DFT results

rev-vdW-DF2 on r²SCAN+rVV10 geometries run on amorphous InGaZnO4, reaction Zn-O + CH3OH → Zn-OCH3 + H-O of one molecule with one Zn-O bond, at one 1.99 Å bond picked for a low product, with the attacked Zn bonded to 5 O, and the leaving O to 1 Ga, 2 Zn and 1 In at angles of 88°, 104° and 137° to the bond (remark: the same calculation in r2SCAN+rVV10 missed its lab check on reaction energies; a learned potential made the glass; other bonds change too; the search is unsure in glasses with a metal; the molecule splits at another bond first; the attacked bond doesn't fully break) finished: E(product) − E(empty glass) − E(free molecule) = 0.46 eV
PBEsol on r²SCAN geometries run on Ta4N5 (space group I4/m), Rh-on-N substitution, lowest-energy inequivalent site (remark: not checked against measurements) finished: defect formation energy of dissolved Rh, chemical potentials set by bulk Rh and N2 = 3.40 eV
PBEsol on rescaled r²SCAN geometries run on added fluorine atom in amorphous Ta75Si25, zero-point energy omitted, average of the model structures (remark: not checked against measurements; a most stable site has a host atom moved to another place, and a lower one may have been missed; for H in metallic glasses such barriers are mostly above the measured ones; a learned potential made the glass) finished: energy barrier to diffusion E_diff = 1.53 eV
LAK on r²SCAN geometries run on a-GaZnO (Ga:Zn = 1:5), O atom (bonded to 4 Zn at 1.89 to 2.10 Å), pristine structure from quench run 4 (remark: such values missed their lab check; a learned potential made the glass) finished: NQCC C_Q for ¹⁷O = -2.67 MHz
ωB97M-V//r²SCAN+rVV10 run on Hf(NEtMe)4 adsorbed on fluorinated β-Ga2O3(010), with 2.9 terminal F and 8.7 bridging F per nm², coverage 0.49 × 10¹⁴ cm⁻², molecular state (remark: not checked against measurements; the surface is metastable, as it has a lower form; a bond of the surface opens) finished: ΔE_ads (negative means binding) = -3.87 eV
HSE run on nitrogen dangling bond with three Ga neighbours plus an added F atom, near the interface of an Al2O3 on Al0.25Ga0.75N(0001) stack, distance from interface 2 1.2 Å, within Al0.25Ga0.75N, (000-1) N-face in contact with Al2O3 (remark: one site in one model; the passivant doesn't stay bonded at the defect; the defect moves or rebonds away from this site; its depth differs with its charge) finished: net spin magnetic moment in charge state -2 = 0.00 μB, nearest-neighbour distance of the F atom (F–Al), q = -2 = 1.850 angstrom, IAO charge of the F atom, charge state -2 = -0.52 e
rev-vdW-DF2 run on the reaction AlH(CH3)2* → AlH(CH3)* + CH3* on Al/Ni-terminated NiAl(110) precovered with 2.4 acac per nm², 1.64 nm² cell, acac: acetylacetonate (remark: this method missed its lab check on clean surfaces' barriers) finished: reverse activation barrier from the separately adsorbed products = 0.74 eV, saddle-point energy with respect to the gaseous reactant = -1.22 eV
HSE run on H interstitial in an amorphous In-W mixed oxide (In:W = 14:1 by moles of metal), average of all samples (remark: a learned potential made the glass; the activation energy is too high, to judge by measurements on In-Ga-Zn oxides) finished: minimax barrier for long-range diffusion starting at the lowest-energy site, charge state +1 = 1.32 eV